First-principles data

In4As3S [I-42m, tetragonal] by r²SCAN => superconducting gap 0.037 meV, London penetration depth 70 nm, coherence length 2800 nm, Sommerfeld coefficient with phonon enhancement 6.9 mJ/(K² mol of formula units), states of both spins at Fermi level 0.25 per eV per atom, plasma energy 3.4 eV
Hf6Al2N (hafnium aluminum nitride) [Fm-3m, cubic] by r²SCAN => superconducting gap 1.5 meV, gap spread 10 %, London penetration depth 120 nm, coherence length 14 nm, Sommerfeld coefficient with phonon enhancement 41 mJ/(K² mol of formula units), states of both spins at Fermi level 0.97 per eV per atom
LuNiGe2 (lutetium nickel germanide) [Cmcm, orthorhombic] by r²SCAN => superconducting gap 0.14 meV, gap spread 89 %, London penetration depth 51 nm, coherence length 660 nm, Sommerfeld coefficient with phonon enhancement 5.1 mJ/(K² mol of formula units), states of both spins at Fermi level 0.36 per eV per atom
Nb4Co4Si7 [I4/mmm] by r²SCAN => superconducting gap 0.023 meV, London penetration depth 94 nm, coherence length 1600 nm, Sommerfeld coefficient with phonon enhancement 24 mJ/(K² mol of formula units), states of both spins at Fermi level 0.50 per eV per atom, plasma energy 2.4 eV
La2IrAu3Ge4 (lanthanum iridium gold germanide) [P4mm, tetragonal] by r²SCAN => superconducting gap 0.078 meV, London penetration depth 55 nm, coherence length 1300 nm, Sommerfeld coefficient with phonon enhancement 11 mJ/(K² mol of formula units), states of both spins at Fermi level 0.32 per eV per atom, plasma energy 4.4 eV
La3Ni4Si4 (lanthanum nickel silicide) [Immm, orthorhombic] by r²SCAN => superconducting gap 0.38 meV, gap spread 53 %, London penetration depth 76 nm, coherence length 110 nm, Sommerfeld coefficient with phonon enhancement 30 mJ/(K² mol of formula units), states of both spins at Fermi level 0.73 per eV per atom
ZrRhGe (zirconium rhodium germanide) [Pnma, orthorhombic] by r²SCAN => superconducting gap 0.46 meV, gap spread 39 %, London penetration depth 82 nm, coherence length 90 nm, Sommerfeld coefficient with phonon enhancement 6.9 mJ/(K² mol of formula units), states of both spins at Fermi level 0.60 per eV per atom
Ti6Ge5 (titanium germanide) [Ibam, orthorhombic] by r²SCAN => superconducting gap 1.2 meV, gap spread 38 %, London penetration depth 130 nm, coherence length 15 nm, Sommerfeld coefficient with phonon enhancement 48 mJ/(K² mol of formula units), states of both spins at Fermi level 1.03 per eV per atom
La2MgGa7 intermetallic [P-4m2, tetragonal] by r²SCAN => superconducting gap 0.59 meV, gap spread 20 %, London penetration depth 61 nm, coherence length 110 nm, Sommerfeld coefficient with phonon enhancement 22 mJ/(K² mol of formula units), states of both spins at Fermi level 0.53 per eV per atom
V3GeC [Cmcm] by r²SCAN => superconducting gap 0.18 meV, gap spread 63 %, London penetration depth 77 nm, coherence length 230 nm, Sommerfeld coefficient with phonon enhancement 9.3 mJ/(K² mol of formula units), states of both spins at Fermi level 0.54 per eV per atom
ScNi4Sn intermetallic [F-43m, cubic] by PBEsol with spin–orbit coupling => superconducting gap 0.029 meV, London penetration depth 82 nm, coherence length 1300 nm, Sommerfeld coefficient with phonon enhancement 13 mJ/(K² mol of formula units), states of both spins at Fermi level 0.65 per eV per atom, plasma energy 2.8 eV
BaNi2P2 [I4/mmm] by r²SCAN => superconducting gap 0.53 meV, gap spread 50 %, London penetration depth 51 nm, coherence length 120 nm, Sommerfeld coefficient with phonon enhancement 13 mJ/(K² mol of formula units), states of both spins at Fermi level 0.65 per eV per atom